Calculated properties

With r²SCAN, we obtain for FeRuAg2O8 (I-4, No. 82) a cell volume per atom of 12.2 A^3/atom.